Calculated properties

Compound	Case	Functional	Remark	Result
S-substituted AlAs (F-43m, 1.56% S occupancy on the As site, 3.4×10²⁰ cm⁻³)	periodic array of neutral dopants, at the undoped r2SCAN lattice, no spin-orbit coupling	LAK on r2SCAN geometries	not checked against measurements	electron–dopant scattering potential (rms matrix element × cell volume) for states 1.11 Å⁻¹ apart and 0.00 eV from the band edge 59 eV Å³
rutile GeO2 (P42/mnm) containing 2.2×10²¹ cm⁻³ substitutional Mo on Ge sites (6.25% site fraction)	periodic array of neutral dopants, at the undoped r2SCAN lattice, no spin-orbit coupling	HSE06 on r2SCAN geometries	not checked against measurements	electron–dopant scattering potential (rms matrix element × cell volume) for states 0.90 Å⁻¹ apart and 1.89 eV from the band edge 45 eV Å³
Ge-substituted BP (F-43m, 1.56% Ge occupancy on the B site, 6.7×10²⁰ cm⁻³)	periodic array of neutral dopants, at the undoped r2SCAN lattice, no spin-orbit coupling	HSE06 on r2SCAN geometries	not checked against measurements	electron–dopant scattering potential (rms matrix element × cell volume) for states 0.69 Å⁻¹ apart and 0.04 eV from the band edge 10 eV Å³
O-substituted AlSb (F-43m, 3.12% O occupancy on the Sb site, 5.4×10²⁰ cm⁻³)	periodic array of neutral dopants, at the undoped r2SCAN+rVV10 lattice, site symmetry 3m, no spin-orbit coupling	HSE06 on r2SCAN geometries	not checked against measurements	electron–dopant scattering potential (rms matrix element × cell volume) for states 1.02 Å⁻¹ apart and 0.02 eV from the band edge 86 eV Å³
Mn-doped Si3Ge (P-4m2, 6.25% of Ge sites substituted, 7.5×10²⁰ cm⁻³)	ordered alloy, periodic array of neutral dopants, at the undoped r2SCAN lattice, no spin-orbit coupling	LAK on r2SCAN geometries	not checked against measurements	electron–dopant scattering potential (rms matrix element × cell volume) for states 0.57 Å⁻¹ apart and 0.21 eV from the band edge 49 eV Å³
Se-substituted InSb (F-43m, 3.12% Se occupancy on the Sb site, 4.5×10²⁰ cm⁻³)	periodic array of neutral dopants, at the undoped r2SCAN+rVV10 lattice, no spin-orbit coupling	HSE06 on r2SCAN geometries	not checked against measurements	electron–dopant scattering potential (rms matrix element × cell volume) for states 0.83 Å⁻¹ apart and 0.74 eV from the band edge 260 eV Å³
germanium-doped diamond (Fd-3m, 0.781% of C sites substituted, 1.4×10²¹ cm⁻³)	periodic array of neutral dopants, at the undoped r2SCAN lattice, no spin-orbit coupling	LAK on r2SCAN geometries	not checked against measurements	electron–dopant scattering potential (rms matrix element × cell volume) for states 0.88 Å⁻¹ apart and 0.00 eV from the band edge 12 eV Å³
anatase TiO2:Hf (I41/amd) with Hf_Ti on 3.12% of Ti sites, 9.1×10²⁰ cm⁻³	periodic array of neutral dopants, at the undoped r2SCAN lattice, no spin-orbit coupling	r²SCAN	not checked against measurements	electron–dopant scattering potential (rms matrix element × cell volume) for states 0.66 Å⁻¹ apart and 0.12 eV from the band edge 39 eV Å³